First-principles data

heavily oxygen-doped AlN (P63mc, 6.25% of the nitrogen replaced, 3.0×10²¹ dopant atoms/cm³), neutral dopants arranged periodically, fixed undoped r2SCAN cell, without spin-orbit interaction / LAK on r2SCAN geometries (remark: not checked against measurements; one dopant per cell can't show mixed charge states) / free-electron-to-donor ratio n/ND 1
hafnium zirconate (HfZrO4) [Pc, monoclinic], Sb on the Hf site, overall spin moment 1 μB when the defect charge is -4, 0 μB when it is -5 / DFT (r2SCAN) (remark: one charge is never the lowest (negative U); the same atoms are lower as another defect; an unsure charge correction; the host also self-traps holes; such values missed their lab check) / full width at half maximum of the emission band at 0 K for hole capture at charge -5 0.43 eV
α-quartz silicon(IV) oxide [P3_221, trigonal], S on the O site complexed with a native O interstitial, charge +1, spin 1/2, about C1 symmetry, nucleus: Si with 3 O at 1.57 to 1.59 Å and 1 S at 2.17 Å, 2.17 Å from the atom with the most spin / hybrid DFT (HSE06) (remark: the isotropic part lacks core polarization) / ²⁹Si isotropic hyperfine coupling constant 17.7 MHz / anisotropic HF interaction constant b for ²⁹Si (defined by A∥ = a + 2b) 0.47 MHz
gas-phase conversion of Cu(acac) into CuH(acac)(OH) by oxidative addition of H2O, acac: acetylacetonate / ωB97X-D3(BJ) / ΔS‡(298 K, 1 bar) relative to separated reactants on the singlet surface -142.2 J/(mol K) / ΔE_ZPE (singlet TS minus separated reactants) -1.7 kJ/mol
protonolysis reaction TiBr4(g) + CH3SH(g) → Ti(CH3S)Br3(g) + HBr(g) / PBE0-D3(BJ)//ωB97X-D3(BJ) (remark: the same calculation in ωB97M-V missed its lab check on transition metals' reaction enthalpies) / heat of reaction ΔH at 298 K 41.8 kJ/mol
α-Al2O3 [R-3c], Be on Al's site, charge +2, spin 3/2, about C3 symmetry, nucleus: Al with 6 O at 1.83 to 2.00 Å, 2.0 Å from the atom with the most spin / hybrid DFT (HSE06) / ²⁷Al nuclear quadrupole coupling constant (NQCC) 6.53 MHz / EFG asymmetry parameter η 0.00 / site spin magnetisation (Voronoi-cell integration) -0.016 electrons / s-orbital spin population in the atom's PAW sphere -0.004 electrons / site-projected net spin of p character (PAW sphere) -0.009 electrons / integrated d spin density inside the atomic PAW sphere -0.004 electrons
3R-molybdenum(IV) sulfide, Ca on the Mo site / DD-RSH-CAM / dNN(Ca–S) at q = 0 2.62 Å / off-center displacement of Ca (charge state 0) 0.02 Å / dNN(Ca–S) at q = -1 2.61 Å / off-center displacement of Ca (charge state -1) 0.03 Å
monoclinic zirconium oxide, Si on the Zr site complexed with an O vacancy, q = +2, at one 4-coordinate O site and one 3-coordinate O site, point group C1 / PBEsol at r2SCAN's lattice / average Si–O bond length over 4 bonds to the defect Si 1.693 Å
heavily lead-doped ZnO (P63mc, 2.78% of the zinc replaced, 1.2×10²¹ dopant atoms/cm³), neutral dopants arranged periodically, fixed undoped r2SCAN cell, without spin-orbit interaction / TASK on r2SCAN geometries (remark: not checked against measurements) / theoretical average in-gap impurity band energy relative to the VBM 0.57 eV / theoretical lowest energy of the dopant-induced band in the gap, referenced to the top of the valence band 0.36 eV / theoretical E_top − E_VBM for the impurity band in the gap 0.62 eV / occupancy of the in-gap impurity band 100 % / fraction of the in-gap impurity band localized on Pb 22 % / fraction of the in-gap impurity band localized on the nearest neighbors of Pb 57 %
hexagonal lanthanum(III) oxide [P-3m1, trigonal], N on the O site, overall spin moment 1 μB when the defect charge is 0, 0 μB when it is -1 / HISS / ΔQ in the one-dimensional configuration coordinate diagram (0/-1) 2.85 amu^½ Å / peak atomic displacement for the 0/-1 charge-state pair 0.08 Å
SiHCl3 adsorbate on a tetragonal WSi2(112) slab with Si termination and a pre-existing Cl adlayer of 8.0 atoms nm⁻², periodic surface cell of 1.24 square nanometres / optB88-vdW//rev-vdW-DF2 (remark: the same calculation in rev-vdW-DF2 missed its lab check on clean surfaces; the surface itself rearranges; the layer rearranges into a lower form than its reference; may include a further rebuilding of the surface) / ΔE_ads (negative for stable adsorption) -0.54 eV / adsorption energy difference from the bare surface (positive if weaker) -0.04 eV
amorphous Ga-Zn oxide (Ga:Zn = 1:2), O atom (bonded to 1 Ga and 3 Zn; 3.43 Å from the defect) at an O vacancy holding one H (charge +1; as H on metal; the missing O was bonded to 2 Ga and 1 Zn; nearest metals Ga at 2.1 Å, Zn at 2.3 Å, Ga at 2.4 Å, Ga at 3.0 Å and Zn at 3.2 Å) / DFT (r2SCAN) (remark: not checked against measurements; a learned potential made the glass; includes a lasting rearrangement of the glass; without the cell's charged background, about 0.2 eV higher per unit of positive charge; with the core hole its sign may differ) / initial-state ΔBE(O 1s) vs. the O mean in the defect-free film 0.02 eV / initial-state oxygen 1s core-electron binding energy minus that of the same atom without the defect 0.09 eV
LaCl3 (10-10), reaction La(PF3)2* + 3 Cl* → La vacancy + LaCl3(PF3)2(g) at a top La atom (originally bonded to 8 Cl), in-plane supercell area: 1.96 nm2 / ωB97M-V//r2SCAN+rVV10 (remark: not checked against measurements; a state may be metastable) / energy change on desorption of the etch product 4.44 eV
reaction Zn(C2H5)2* → Zn(C2H5)* + C2H5* on Mo(110) precovered with 2.3 (Cp) per nm², periodic surface cell of 1.75 square nanometres / RPBE//rev-vdW-DF2 (remark: no saddle was found on the path) / E_max(proposed path) − E(gas-phase reactant) 0.47 eV
anatase TiO2 with 1 B for Ti and 1 F for O in 16 formula units, lowest arrangement found, stress-free, space group P1, the ideal anatase cell's axes a ≤ b / PBEsol on r2SCAN+rVV10 geometries (remark: not checked against measurements) / average Born effective charge of O along the a axis -3.11 e / average Born effective charge of O along the b axis -2.93 e / mean oxygen Born dynamical charge along c -2.80 e / average Born effective charge of F along the a axis -0.86 e / average Born effective charge of F along the b axis -3.97 e / mean fluorine Born dynamical charge along c -0.75 e
bixbyite scandium(III) oxide, Al on the Sc site, substitutional 8a site bonded to 6 O, mean bond length at the site 2.12 Å, chemical-potential limit that minimises the formation energy, μ_Al − μ_Al(elemental) = -6.63 eV, μ_Sc − μ_Sc(elemental) = -8.01 eV / r2SCAN with HSE06 band edges (remark: not checked against measurements) / formation energy at the VBM for charge state +2 -0.28 eV
reaction in water in which the HO2⁻ anion oxidizes the Si–H bond of SiH2(OH)-H, 3 additional explicit water molecules, 1 M etchant, stepwise oxidation / ωB97M-V/C-PCM//B3LYP-D4 (remark: this method missed its lab check) / maximum Gibbs energy rise from the reactants or any minimum to a later transition state at 25 °C 61.8 kJ/mol / lg(k/s⁻¹) per bond from Eyring theory at 25 °C and c(etchant) = 1 mol/L 2.0
the gas-phase protolysis WO2Cl2 + PH3 → WO2(PH2)Cl + HCl / ωB97X-D3(BJ) / first reactant's reacting W–Cl bond length 2.25 Å / BO_Mayer(W–Cl) of the reacting bond in reactant 1 1.09 / Hirshfeld charge of W in the first reactant 0.78 e / length of the reacting H–P bond in the second reactant 1.42 Å / Mayer bond order (MBO) of the reactive H–P bond in the second reactant 0.98
Al4Sb3As [P-43m], Te on Sb's site, an ordered alloy, with the pure elements as reservoirs / hybrid DFT (HSE06) (remark: not checked against measurements) / formation energy with the Fermi level at midgap -0.25 eV / q minimizing the formation energy E_f(q) at EF = Eg/2 above the VBM 1 e / formation energy at the VBM for charge state +1 -0.96 eV
amorphous InGaZnO_x (In/Ga/Zn molar ratio 2/1/2), Zn atom (bonded to 5 O at 1.95 to 2.09 Å), quenched structure 5, no defects / LAK on r2SCAN geometries (remark: such values missed their lab check; a learned potential made the glass) / ⁶⁷Zn quadrupole coupling C_Q (eQV_zz/h) -6.2 MHz
dissociation of adsorbed CH3CCH into adsorbed CH3CC and H on Al(CH3)-precovered Al/Ni-terminated NiAl(110) (5.3 Al(CH3)/nm²), periodic surface cell of 0.94 square nanometres / optB88-vdW//rev-vdW-DF2 (remark: not checked against measurements) / reaction energy for separately adsorbed reactants and products 0.55 eV
monoclinic gallia, Nb on the Ga site, Ga octahedral site, q=+1, 1 unpaired e⁻, no phonon scattering by free carriers, average over directions / r2SCAN + T-matrix and Boltzmann transport (remark: this method missed its lab check on dopants that give free carriers; the defect's scattering is probably a little low; leaves out scattering by the defect's spin or reorientation) / 300 K lattice thermal conductivity at a defect density of 1E17 cm-3 18.7 W/mK / lattice thermal conductivity κL (300 K, 1e18 defects/cm³) 18.7 W/mK / lattice thermal conductivity at 300 K for a defect concentration of 1 × 10¹⁹ cm⁻³ 18.5 W/mK / lattice contribution to the thermal conductivity at 300 K with 1 × 10²⁰ defects per cm³ 17.0 W/mK / lattice part of the thermal conductivity at 300 K with 1 × 10²¹ defects per cm³ 11.7 W/mK
cobalt monoaluminide (CoAl) [Pm-3m, cubic], [111] compression with full transverse and shear relaxation / DFT (r2SCAN) (remark: not checked against measurements; approximate; only a few wavevectors were tested) / critical true stress σc (elastic instability occurs first) 151.9 GPa / compressive strain (L0 − L)/L0 at the first loss of stability 17.9 %
Ca adatom on free-standing single-layer 1T-PtSe2 with a V_Pt monovacancy, as adsorbed, bottom-side approach / r2SCAN+rVV10 (remark: the atom pulls one of the sheet's from its place) / Bader charge of Ca 1.49 e / μ_Ca (Hirshfeld) 0.00 Bohr magnetons / net spin magnetization 0.0 Bohr magnetons / shortest Ca–Se distance d_min 2.80 Å / shortest Ca–Pt distance d_min 3.16 Å
surface reaction Si3H8* → SiH3SiH2SiH2* + H* over PtSi(011), Si-terminated, axes b < a < c, with a preadsorbed Cl density of 6.3 per nm², periodic surface cell of 1.58 square nanometres / optB88-vdW//rev-vdW-DF2 (remark: the same calculation in rev-vdW-DF2 missed its lab check on clean surfaces' barriers; the surface itself rearranges) / barrier height from the adsorbed reactant to the transition state 0.92 eV / activation barrier for the back reaction starting from separately adsorbed products 0.51 eV / transition-state energy relative to the gas-phase reactant 0.40 eV
B4 zinc monoxide, P on the O site, overall spin moment 1 μB when the defect charge is 0, 0 μB when it is -1 / DD-r2SCAN + one-dimensional multiphonon theory with HSE06 coupling (remark: other routes probably dominate; such values missed their lab check badly, and real capture can be far faster) / σn(T = 300 K) for direct multiphonon capture of an electron at a defect of charge 0 9e-19 cm²
monoclinic hafnium dioxide, Rh in an interstitial position, charge +2, spin 1/2, about Ci symmetry, nucleus: Rh with 4 O at 2.00 to 2.01 Å and 2 Hf at 2.57 Å, part of the defect and with the most spin / hybrid DFT (HSE06) (remark: transition-metal guests' couplings missed their lab check; the orbital term is left out, and may be large) / isotropic hyperfine constant a_iso of rhodium-103 -101 MHz / anisotropic ¹⁰³Rh hyperfine constant b (A∥ = a + 2b) -19.3 MHz
cubic Y2O3 [Ia-3], N on O's site next to a vacancy of Y, charge -1, spin 1/2, on the Y site with 6 O at a mean 2.28 Å, about C1 symmetry, nucleus: O with 4 Y at 2.26 to 2.34 Å, 2.89 Å from the atom with the most spin / r2SCAN on HSE06 geometries (remark: this charge is never the stable one; in a test radical the isotropic part was over 25% off the all-electron value) / isotropic part of the ¹⁷O hyperfine tensor -8.23 MHz / uniaxial hyperfine constant b of the oxygen-17 nucleus (A∥ = a + 2b) -4.11 MHz
wolfram (W) [Pm-3n, cubic], I in an interstitial position, lowest-energy site, I coordinated by 9 W, host W pushed off lattice sites / DFT (r2SCAN) / I vibrational energy ħω (lowest of three modes, frozen host lattice) 20 meV / intermediate ħω of the three localized I modes in a rigid host lattice 28 meV / vibrational quantum hν of I in a rigid host (stiffest of three modes) 35 meV
reaction Mo((CH3)3CN)2(CH3NCH2)(N(CH3)2)* → Mo((CH3)3CN)2(N(CH3)2)* + CH3NCH2* on Si-terminated Mo5Si3(110) / optB88-vdW//rev-vdW-DF2 (remark: the same calculation in rev-vdW-DF2 missed its lab check; the barrier may be too low, as DFT didn't follow the whole path) / barrier height from the adsorbed reactant to the transition state 0.22 eV
Zr [P63/mmc], B migration by the interstitial mechanism, at the highest saddle for diffusion within the (001) plane, B next to 6 Zr / DFT (r2SCAN) / lower B vibrational frequency ħω normal to the jump path in a rigid host lattice 56 meV / energy ħω of the higher of the two B modes transverse to the diffusion path (frozen lattice) 74 meV
amorphous Ga-Zn oxide (Ga:Zn = 1:1), O atom (bonded to 1 Ga and 2 Zn; 3.28 Å from the defect) at an O vacancy holding one H (charge +1; as H on metal; the missing O was bonded to 1 Ga and 3 Zn; nearest metals Zn at 1.9 Å, Zn at 1.9 Å, Ga at 2.0 Å, Zn at 2.4 Å and Zn at 3.7 Å) / DFT (r2SCAN) (remark: such values missed their lab check; a learned potential made the glass) / ¹⁷O QCC (C_Q) 2.61 MHz / EFG asymmetry parameter η 0.79